DFT results

GeVN2F2 [Pm]; DFT (PBEsol); enthalpy of formation -1.3 eV per atom
SrPdO2 [P4/mmm]; MACE-MPA-0 (machine-learned potential); C44 34.78 GPa; ν (Hill average) 0.286; longitudinal wave speed c_L in a polycrystal 4.997 km s⁻¹; polycrystalline transverse sound velocity 2.735 km s⁻¹; Debye temperature Θ_D from the average sound velocity 370.9 K
ordered AlTe₀.₂₅Se₀.₂₅S₀.₅, two-dimensional structure; DFT (PBEsol) (remark: doubtful); E_vac − E_VBM 5.3 eV
rhombohedral NaMoSO [No. 160]; SCAN; mean density of states in a window of roughly ±0.2 eV centred on E_F 0.372 states/eV per atom; Fermi velocity averaged over the Fermi surface 4.810 10⁵ m/s
tetragonal Ba₂SrTi₃O₉ [No. 123], ε_[001] = +0.5%, uniaxial; HSE06 hybrid DFT; calculated minimum direct band gap 3.326 eV
caesium silver indium chloride double perovskite, (001) biaxial strain, ε = +3%; DFT (PBE); strain energy per atom 3.209 meV atom⁻¹; avg. in-plane stress (+ = tension) 0.494 GPa
B4Sb2AsP [P-42m]; DFT-LDA; calculated bandgap 0.8 eV
orthorhombic ordered CsCuBr₁.₅Cl₁.₅ [No. 42]; PET-OMAD-S (machine-learned potential) (remark: without LO-TO splitting); highest-frequency Γ mode without LO–TO splitting 364 cm-1
NaLiMn2O3 [P212121]; PBE+U; enthalpy of formation -1.9 eV per atom
rhombohedral CaMg₄Sc [No. 160]; PBE+U; V/N 26 Å³ per atom
trigonal Ta₂Nb₄C₃ [No. 164]; DFT (PBE); a 3.131 angstrom; lattice parameter c 14.95 angstrom; calculated density 10.07 g/cm^3; avg. NN distance r_NN 2.196 angstrom
monoclinic Mg₄HfSnO₈ [No. 10]; DFT (PBEsol); minimum optical phonon frequency ω_min at the Γ point (imaginary modes negative) 96.43 cm-1; mean clamped-ion dielectric constant 3.627; orientationally averaged refractive index in the long-wavelength limit 1.905
tetragonal TiTaRu₂ [No. 123]; DFT (PBEsol); mean density of states in a window of roughly ±0.2 eV centred on E_F 0.778 states/eV per atom; Fermi velocity averaged over the Fermi surface 3.470 10⁵ m/s
ZrV5CN5 [P3m1], +1% biaxial strain in the (0001) plane; GFN1-xTB (tight binding) (remark: doubtful: it relaxed to a cell whose proportions differ from the given one's by over 8%); V/N 9 Å³ per atom
orthorhombic ordered W₀.₅Mo₀.₅ [No. 40], (010)-plane biaxial strain: +3.6%, cell clamped out of plane; EAM (force field); strain energy per atom 83.24 meV atom⁻¹; avg. in-plane stress (+ = tension) 21.24 GPa
rhombohedral ordered InGa₀.₅Al₀.₅O₃ [No. 146], at a pressure of 5 GPa; DFT (PBE); relative change in volume ΔV/V_0 -2.921 %